- hydroxylated (101) face of α-cristobalite SiO<sub>2</sub> with 4.9 OH nm⁻² present as single silanols, band of the C-C stretch of CH bonded to two C and Ru (mixed with the skeletal bend at Ru bonded to five C and two O; the lower in wavenumber of 2 such; one mode per cell) at the reacting site after the step O-H* + RuCp2 → O-Ru(C5H5)* + CpH, 1.6 nm² cell: rev-vdW-DF2 (remark: such values missed their lab check in r2SCAN+rVV10; the product may have lower forms) harmonic normal-mode frequency 1095 cm^-1